Simulation summary

| crystal | space group | case | theory | remark | result |
|---|---|---|---|---|---|
| SnZrS4 | P2_1 | - | PBEsol | without LO-TO splitting | highest zone-center phonon frequency 371 cm⁻¹ |
| WVGeSi3(010) surface | Amm2 | 6.8 Å thick film | r2SCAN | - | net magnetic moment 0.3 μB per atom |
| SrSnS2F | P4/nmm | neutral Sn vacancy, 40-atom cell | r2SCAN | - | density of states within about 0.4 eV of the Fermi level 0.304 states/eV per atom |
| BaPtAl6 | P4/mmm | neutral Pt vacancy, 32-atom cell, from the pure elements | HSE06 | doubtful: it includes the strain energy of another functional's geometry | formation energy 4.5 eV |
| Ba3SiS5 | P-43m | - | PBEsol | - | median energy of the optical transitions 6.013 eV |
| ZnSnSbBi | R3m | - | MACE-MPA-0 (machine-learned potential) | - | shear modulus (Hill average) 8.12 GPa; Young's modulus (Hill average) 22.69 GPa; elastic constant C11 50.27 GPa; elastic constant C12 32.61 GPa; elastic constant C13 27.81 GPa; elastic constant C33 55.99 GPa |
| ZnSr2NAs(100) surface | P2_1/m | 13.0 Å thick film | HSE06 | - | electron affinity 1.5 eV |
| Al3Co2Fe7 | Immm | - | PBEsol | - | density 7.244 g/cm³; mean distance to the nearest neighbour 2.437 Å; lattice constant a 3.992 Å; lattice constant b 5.652 Å; lattice constant c 11.98 Å; mean distance from Fe to its 8 nearest neighbours 2.448 Å |
| CsC2O2 | C2/m | neutral Cs interstitial, 40-atom cell, from the pure elements | LDA | doubtful: it includes the strain energy of another functional's geometry | formation energy 0.4 eV |
| Cu2Ca3 | P4/mbm | yttrium substituting for calcium (6-fold site), substituted fraction x = 1/18 | r2SCAN | - | substitution energy -0.1 eV |
| CuAg4(110) surface | I4/m | 13.4 Å thick film | r²SCAN+SOC | - | density of states within about 0.2 eV of the Fermi level 0.271 states/eV per atom |
| AlGa4N4P | Imm2 | neutral nitrogen-on-phosphorus antisite defect, supercell size: 50 atoms, reference: pure elements | HSE06 | doubtful: it includes the strain energy of another functional's geometry | formation energy -1.7 eV |